Cu$_{2}$Au$_{3}$Zr$_{3}$ (space group No. 189), Sc replacing Zr ($\mathrm{Sc_{Zr}}$), 1/9 substitution by PBEsol -> substitution energy E$_{sub}$ -0.5 eV
Cu$_{3}$LaS$_{3}$ (space group No. 148), N replacing S ($\mathrm{N_{S}}$), 1/12 substitution by HSE06 -> substitution energy E$_{sub}$ 3.7 eV
ordered CdSe$_{0.5}$Te$_{0.5}$ (space group No. 8), Zn replacing Cd ($\mathrm{Zn_{Cd}}$) (site 3 of 4), 1/16 substitution by r2SCAN -> substitution energy E$_{sub}$ 0.1 eV
Hf5GaSb3 (space group P63/mcm), Sn substituting for Sb, 1 in 12 by optB88-vdW (remark: doubtful: it includes the strain energy of another functional's geometry) -> substitution energy E$_{sub}$ 0.0 eV
Fe5Si3 (space group P63/mcm), Pt substituting for Fe (15-fold site), 1 in 20 by PET-OMat-S (machine-learned potential) -> substitution energy E$_{sub}$ -0.3 eV
La$_{4}$As$_{2}$SbBi (space group No. 10), Sr replacing La ($\mathrm{Sr_{La}}$) (next to 3 As, 2 Bi and 1 Sb), 1/16 substitution by r2SCAN+D3(BJ) -> substitution energy E$_{sub}$ 1.1 eV
Zn4STe3 (space group P3m1), Sb substituting for Te (site 2 of 3), 1 in 12 by HSE06 (remark: doubtful: it includes the strain energy of another functional's geometry) -> substitution energy E$_{sub}$ 1.8 eV
ordered Ge$_{0.4}$Si$_{0.6}$ (space group No. 119), As replacing Si ($\mathrm{As_{Si}}$) (site 2 of 3), 1/18 substitution by r2SCAN -> substitution energy E$_{sub}$ 0.6 eV
layered hexagonal MoMgN$_{2}$, Pt replacing Mg ($\mathrm{Pt_{Mg}}$), 1/8 substitution by optB88-vdW (remark: doubtful: it includes the strain energy of another functional's geometry) -> substitution energy E$_{sub}$ 6.2 eV
Cu$_{3}$AsS$_{4}$ (space group No. 121), Ge replacing As ($\mathrm{Ge_{As}}$), 1/4 substitution by PBEsol -> substitution energy E$_{sub}$ -1.2 eV
WMoCrC3 (space group P-6), Ti substituting for Cr, 1 in 6 by HSE06 -> substitution energy E$_{sub}$ -1.3 eV
Al$_{4}$Zr$_{8}$CN$_{3}$ (space group No. 164), Pb replacing Al ($\mathrm{Pb_{Al}}$) (site 2 of 2), 1/12 substitution by PET-OMat-S (machine-learned potential) -> substitution energy E$_{sub}$ 0.4 eV
χ-Co$_{3}$W, Al replacing W ($\mathrm{Al_{W}}$), 1/6 substitution by PBEsol -> substitution energy E$_{sub}$ -0.2 eV
GeO$_{2}$ (space group No. 62), In replacing Ge ($\mathrm{In_{Ge}}$), 1/8 substitution by LDA (remark: doubtful: it includes the strain energy of another functional's geometry) -> substitution energy E$_{sub}$ 3.0 eV
In7As2Sb5 (space group P1), Ga substituting for In (site 1 of 7), 1 in 14 by PET-OMat-S (machine-learned potential) -> substitution energy E$_{sub}$ -0.1 eV
Cu$_{2}$Ag$_{2}$O$_{3}$ (space group No. 70), As replacing O ($\mathrm{As_{O}}$) (next to 4 Cu), 1/12 substitution by BEEF-vdW (remark: doubtful: it includes the strain energy of another functional's geometry) -> substitution energy E$_{sub}$ 1.6 eV